DFT results

When ZnAlGaSiAs4 (I-4) is calculated with LDA, the computed bandgap is 1.22 eV. When a (010) film of Nb2C (about 8 Å thick) is calculated with rev-vdW-DF2, the computed bandgap is 0.00 eV. We ran r2SCAN+SOC on the (010) surface of CaYPt2 (Amm2) (9.6 Å film) and found that its computed bandgap is 0.00 eV. We ran GGA-PBEsol on the (100) surface of MoFePtNi (I-4m2) (5.4 Å film) (remark: doubtful) and found that its computed bandgap is 0.00 eV. We ran rSCAN on the (10-11) surface plane of SrMg2As2 (P-3m1) (film thickness 10.1 Å) and found that its computed bandgap is 1.83 eV. We ran GGA-PBEsol on Sc3RuAl3Sn2 (P-62m) and found that its computed bandgap is 0.00 eV. We ran HSE on the (10-10) surface plane of LuRhSn (P-62m) (film thickness 6.5 Å) and found that its computed bandgap is 0.00 eV. We ran HSE on a slab cut parallel to the (010) plane of BaRh2In5 (~8 Å thick, indexed on the ordered crystal's axes, outermost In replaced by Mg) and found that its computed bandgap is 0.00 eV. We ran HSE on TaNbC2 (P4/nmm) and found that its computed bandgap is 0.00 eV. When the (10-10) surface of La3CSb (P63/mmc) (12.1 Å film) is calculated with HSE, the computed bandgap is 0.00 eV. When a freestanding sheet of niobium tetrafluoride (I4/mmm) (3L) is calculated with HSE06+D3(BJ), the computed bandgap is 0.00 eV. When Cu2InAlS3Te (P1) is calculated with HSE, the computed bandgap is 1.82 eV. We ran r²SCAN on Sc4Ag2MgCu (Amm2) and found that its computed bandgap is 0.00 eV. When CoPt2Cu (R3m) is calculated with AM05, the computed bandgap is 0.00 eV. When the (10-10) surface plane of Y2PdAs2 (P6_3mc) (film thickness 7.4 Å) is calculated with GGA-PBEsol, the computed bandgap is 0.00 eV. We ran HISS+SOC on a slab cut parallel to the (010) plane of TlCdSb (thickness ≈ 10 Å, Na substituted for the outermost Tl) and found that its computed bandgap is 0.90 eV. When Sc2Mn3Cd4 (Fmmm) is calculated with r2SCAN+rVV10, the computed bandgap is 0.00 eV. When the (11-20) surface plane of Nb4SnC2S (P-6m2) (film thickness 6.5 Å) is calculated with HISS, the computed bandgap is 0.00 eV. We ran r²SCAN on the (1 0 0) surface plane of Hf7Zr3 (Immm) (film thickness 9.6 Å) and found that its computed bandgap is 0.00 eV. We ran GGA-PBEsol on the (1 1 0) surface plane of BaCa2Mg (P4mm) (film thickness 8.7 Å) and found that its computed bandgap is 0.00 eV. We ran HSE on BeCdSn2As4 (C2) and found that its computed bandgap is 0.81 eV. When the (0 0 1) surface plane of cadmium metagermanate (C2/c) (film thickness 10.5 Å) is calculated with HSE, the computed bandgap is 2.94 eV. We ran HSE on Sr2Sn2Se3S (Cm) and found that its computed bandgap is 0.65 eV. When the (11-20) surface plane of HgAsP (P3m1) (film thickness 5.2 Å) is calculated with HISS, the computed bandgap is 1.25 eV. When La2Y2Sb3Bi (I4/mmm) is calculated with MGGAC, the computed bandgap is 0.00 eV. When the (11-20) surface plane of MgHg2ZnS4 (R3m) (film thickness 4.0 Å) is calculated with HSE, the computed bandgap is 3.28 eV. When a sheet of SbSeCl (P3m1) (3 layers) is calculated with LDA (remark: doubtful: the gap is so narrow that the bands may be crossed or inverted), the computed bandgap is 0.04 eV. We ran HSE on Zr3Pd4Sb2As2 (I-42m) and found that its computed bandgap is 0.66 eV. When the (10-11) surface of Ag6Cu (R-3) (14.2 Å film) is calculated with HSE, the computed bandgap is 0.00 eV. When the (1 1 0) surface plane of W2MoCo3 (Pmm2) (film thickness 6.4 Å) is calculated with GGA-PBEsol, the computed bandgap is 0.00 eV. When the (1 0 0) surface plane of MoMn2B4 (Immm) (film thickness 7.5 Å) is calculated with HISS, the computed bandgap is 0.00 eV. When the (110) surface of Ni7Cu3 (C2/m) (10.1 Å film) is calculated with HSEsol, the computed bandgap is 0.00 eV.